DFT results

Within PBEsol, trigonal Ga2AlP2As(11-20) surface [P3m1] (3.9 Å thick film) is found to have a surface formation energy of 0.7 J/m^2.

The (100) surface of BaMg2Pb2 [P4/nmm] (7.4 Å film) was studied in PBE (remark: doubtful: it includes the strain energy of another functional's geometry), where its surface formation energy equals 0.5 J/m^2.

An ultrathin sheet of alpha-stannous oxide [P4/nmm] (N = 2 layers) was studied in LDA, where its cleavage energy E_cl equals 0.6 J/m^2.

The (11-20) surface of AgCuI2 [P3m1] (8.6 Å film) was studied in PBEsol, where its average nearest-neighbor distance equals 2.578 Å, its film thickness (nucleus to nucleus) equals 7.353 Å and its minimum atomic pair distance r_min equals 2.478 Å.

Nitrogen on the selenium site (site 3 of 4) in monoclinic ordered Hf0.5Ti0.5Se2 [Pc] (1 out of 16) was studied in PBEsol, where its calculated gap between the highest occupied and lowest unoccupied levels equals 0.000 eV and its calculated largest energy gap near the Fermi level equals 0.242 eV.

Li4Ga2AlInO8 [C2] was studied in mBJ, where its average electron effective mass equals 0.55 mₑ.

A film, in (110) orientation, of Ba2YNbO6 (BYNO) (slab thickness of about 9 Å) was studied in PBEsol, where its cell length a equals 5.952 Å, its lattice parameter b equals 8.418 Å, its average nearest-neighbor distance equals 2.142 Å and its z_max − z_min of the atomic positions equals 8.446 Å.

Within PBE0@PBE, an ultrathin sheet of monoclinic ordered Hf0.5Zr0.5S2 [C2/m] (N = 2 layers) is found to have a calculated E_g (direct) of 2.665 eV.

monoclinic InGaS3(0 1 0) surface [Cm] (5.7 Å thick film) was studied in HSE06@PBE, where its electron affinity equals 4.4 eV.

Within r²SCAN+rVV10, monoclinic Na2CoGaO4(0 1 0) surface [C2/m] (4.4 Å thick film) is found to have a surface formation energy of 2.0 J/m^2.

As measured, Bi (R-3m) has a work function of 4.23 eV (photoelectric). rhombohedral bismuth(11-20) surface [R-3m] (9.1 Å thick film) was studied in PBEsol, where its work function φ equals 4.0 eV.

orthorhombic ordered In0.4Ga0.4Al0.2P(0 1 0) surface [Imm2] (6.0 Å thick film) was studied in PBEsol, where its calculated E_g (direct) equals 0.652 eV.

triclinic CsSrCl3 (cesium strontium chloride) [P1] was studied in PET-OMat-S+D3(BJ) (machine-learned potential), where its volume per atom equals 36 Å^3/atom.

Antimony on the lead site in vacancy-ordered double perovskite cesium hexachloroplumbate(IV) (1 out of 4) was studied in PBE, where its ΔE_sub equals -0.4 eV.

Within LDA, a sheet of SnHfO3 [R-3] (2 layers) is found to have a hole effective mass (harmonic mean over directions) of 0.750 mₑ.

Within PBEsol, beta-gallium(III) oxide(1 0 0) surface [C2/m] (17.9 Å thick film) is found to have an ionization energy of 7.1 eV.

Within PBEsol+U, tetragonal ordered Zr0.5Ti0.5O2 [I-4m2] is found to have a volume per atom of 13 Å^3/atom.

A neutral oxygen vacancy defect (site 1 of 3) in Ruddlesden–Popper Sr3Ir2O7 [Ccce] (pure-element reservoirs, 48-atom supercell) was studied in PBEsol, where its ΔE_f equals 3.8 eV.

Within PET-MAD-S 1.6 (machine-learned potential), alpha-cristobalite germania(0 0 1) surface (7.2 Å thick film) is found to have a surface formation energy of 1.7 J/m^2.

Within PBEsol, Mo substituting for W in KRbWCl6 [F-43m] (1 in 4) is found to have a ΔE_sub of -0.4 eV.

Within rev-vdW-DF2, a neutral N vacancy (site 7 of 8) in ScB7N8 [Cm] (48-atom cell) (remark: doubtful) is found to have a net spin magnetic moment per cell of 0.994 μ_B.

trigonal Al6GaBAs8 [P3m1] was studied in GFN1-xTB (tight binding) (remark: doubtful: the cell and its end members may not have kept one structure), where its mixing enthalpy with respect to P3m1 Al3GaAs4 and P3m1 Al3BAs4 equals 10.15 meV atom⁻¹.

Within PBE+D3, gallium on the silicon site in hexagonal La2Si3O9 [P63/m] (1 out of 6) (remark: doubtful: it includes the strain energy of another functional's geometry) is found to have a ΔE_sub of 5.1 eV.

Within r2SCAN, the (001) surface of W2MoSi6 [C222] (19.8 Å film) is found to have a work function φ of 4.1 eV.